the gas-phase dissociation InCl(NH2)2 → InCl(NH2) + NH2 | PBE0-D3(BJ)//ωB97X-D3(BJ) (remark: not checked against measurements) | bond dissociation energy at 0 K: 2.85 eV
Ru(acac) adsorbed on Al-terminated RuAl(100), acac: acetylacetonate | r2SCAN+rVV10//rev-vdW-DF2 (remark: the same calculation in rev-vdW-DF2 missed its lab check) | formation energy (against Ru(s), CH4(g), H2O(g) and H2(g)): 4.90 eV
C DB with three Si nearest neighbours near the interface of SiO2/4H-SiC, polar faces, 0.8 Å into the 4H-SiC from interface 2, the C face, (000-1), of 4H-SiC against SiO2, total charge 0, reaction: C• + H2 → C-H + H | r²SCAN (remark: one path at one site in one model; the products have a lower arrangement; only H's modes are counted; the same calculation in HSE06 missed its lab check) | zero-point correction to the forward barrier (with hydrogen): -0.108 eV | zero-point correction to the forward barrier (with deuterium): -0.076 eV | zero-point correction to the reverse barrier (with hydrogen): -0.067 eV | zero-point correction to the reverse barrier (with deuterium): -0.048 eV | zero-point correction to the reaction energy (with hydrogen): -0.040 eV | zero-point correction to the reaction energy (with deuterium): -0.029 eV
gas-phase reaction MgCp2(PH3) → MgCp2 + PH3 | PBE0-D3(BJ) (remark: a ligand is only loosely held) | Mg-P distance to the leaving ligand in the reactant: 5.582 Å | total Wiberg-Mayer bond order to the leaving ligand: 0.00 | Bader charge on the leaving ligand in the reactant: -0.01 e | electronic dissociation energy to unrelaxed fragments: 12 kJ/mol
CaF2-type CoSi2, migration of the Zr_Co–Va_Co pair, path: the lowest for long-range travel | PBEsol (remark: not checked against measurements) | migration barrier: 2.29 eV
gas-phase dissociative ionization e⁻ + MoCl(NMe2) → MoCl⁺ + NMe2 + 2 e⁻ | B2GP-PLYP-D3(BJ)//ωB97X-D3(BJ) (remark: not checked against measurements) | thermochemical threshold energy at 0 K: 11.18 eV
Si(111):CH3 (one CH3 bound to each first-layer Si), etch step (*Si)3Si(CH3) + H2O(g) → (*Si)2Si(CH3)(OH) + *SiH (H2O breaking the Si-Si back bond), 1.15 nm² cell | transition-state theory on HSE06-D3(BJ)//r2SCAN+rVV10 with a ωB97M-V cluster correction (remark: r2SCAN+rVV10 missed its lab check on barriers) | log10 of the rate of crossing the barrier in s⁻¹ (from the gas at 1 Torr, per free site, 25 °C): -44.2 | log10 of the rate of crossing the barrier in s⁻¹ (from the gas at 1 Torr, per free site, 250 °C): -24.5 | log10 of the rate of crossing the barrier in s⁻¹ (from the gas at 1 Torr, per free site, 600 °C): -13.8
intermetallic SrPd2Bi2 in No. 129, r2SCAN structure | PBEsol (remark: without dispersion, so weakly bound layers or chains may lie too far apart) | mean Fermi velocity: 5.73 ×10⁵ m/s
gaseous WCp2 | ωB97X-D3(BJ) | dipole moment: 0.37 D
intermetallic MoPt2 in No. 71, (010) top surface, current in that plane and perpendicular to [100], single crystal with fully diffuse surfaces | PBEsol + a Boltzmann size-effect model (remark: not checked against measurements; its bulk resistivity comes from a calculation that missed its lab check; the lattice has imaginary phonons at 295 K in one or more functionals) | square-wire resistivity at 295 K (5 nm wide): 61.1 μΩ cm | square-wire resistivity at 295 K (10 nm wide): 42.5 μΩ cm | square-wire resistivity at 295 K (20 nm wide): 33.3 μΩ cm
isolated slab with 8 metal-atom layers built from bulk ferroelectric Pca21 HfO2 in the (110) orientation, polar axis c, with 2 × (O replaced by 2 F) on each face per 36 Å² cell | r2SCAN+rVV10 (remark: not checked against measurements) | effective coordination number in cation layer 1 (counted from the surface, mean of both faces): 5.6 | effective coordination number in cation layer 2 (counted from the surface, mean of both faces): 6.6 | effective coordination number in cation layer 3 (counted from the surface, mean of both faces): 6.6 | effective coordination number in cation layer 4 (counted from the surface, mean of both faces): 6.7
aqueous scission of the germanium–silicon bond in Ge(SiH3)(OH)2-SiH3 (a molecular model for SiGe) by HF in the presence of H3O⁺, 3 further explicit waters, etchant at 1 mol/L, its parts already together, associative path | r2SCAN-D4/SMD//B3LYP-D4 (remark: this method missed its lab check; in ωB97M-V/SMD it lies below a neighboring minimum, so is no barrier from that side) | Gibbs energy of the second transition state relative to the separated reactants (Ge-Si breaks and H transfer, 25 °C): 155.8 kJ/mol | Gibbs energy of the third transition state relative to the separated reactants (2 H transfers, 25 °C): 144.1 kJ/mol
amorphous indium-tungsten oxide with a cation ratio of In:W = 14:1 | HISS (remark: a learned potential made the glass; not checked against measurements; larger cells give narrower gaps) | calculated gap with tail states: 3.14 eV
C54 RuAl2 | optB88-vdW//rev-vdW-DF2 (remark: not checked against measurements) | harmonic free energy of formation at 200 °C: -0.671 eV/atom | harmonic free energy of formation at 300 °C: -0.665 eV/atom | harmonic free energy of formation at 400 °C: -0.659 eV/atom
zincblende GeSi, H at an interstitial site, ordered model, charge -1, no free-carrier scattering, 1e20 defects/cm³ | PBEsol (partly with r2SCAN force constants) + T-matrix and Boltzmann transport (remark: the same calculation in r2SCAN missed its lab check on dopants that give free carriers; from a small supercell, whose images affect the defect strongly; the real, disordered material conducts heat much less well) | mean phonon-defect scattering rate (0.5 THz): 0.0070 ns⁻¹ | mean phonon-defect scattering rate (1 THz): 0.13 ns⁻¹ | mean phonon-defect scattering rate (1.5 THz): 0.97 ns⁻¹ | mean phonon-defect scattering rate (2 THz): 16 ns⁻¹ | mean phonon-defect scattering rate (3 THz): 44 ns⁻¹ | mean phonon-defect scattering rate (4 THz): 27 ns⁻¹
elementary step cyclo[CH(O)CHCH2CH2CHCH]* → cyclo[CH(O)CHCH2CHCHCH]* + H* on the Ir(211) surface | harmonic transition-state theory on r2SCAN+rVV10//rev-vdW-DF2 (remark: the same calculation in rev-vdW-DF2 missed its lab check on barriers) | log10 of the forward rate constant in s⁻¹ (200 °C): 12.5 | log10 of the forward rate constant in s⁻¹ (300 °C): 12.5 | log10 of the forward rate constant in s⁻¹ (400 °C): 12.6 | log10 of the backward rate constant in s⁻¹ (300 °C, per site at unit coverages): 3.7